Computed values

| compound | symmetry | theory | remark | net spin moment [μ_B/atom] |
|---|---|---|---|---|
| NaAgSiF6 | Immm, No. 71 | DFT-r2SCAN | - | 0.00 |
| Li3MnAl2NbO7 | R3m | r²SCAN+U | - | 0.00 |
| B2PS | P-3m1, No. 164 | r²SCAN+rVV10 | - | 0.00 |
| IrP2O5 | Cmcm | r²SCAN+rVV10 | - | 0.00 |
| Nb2FeCo | Cm, No. 8 | DFT-r2SCAN | the magnetic order is undecided | 0.67 |
| YScHfO5 | Cc | DFT-r2SCAN | - | 0.00 |
| Ba2NiRuTe6 | P-1 | DFT-r2SCAN | - | 0.00 |
| Li2SnS3 | C2/c, No. 15 | r²SCANh | - | 0.00 |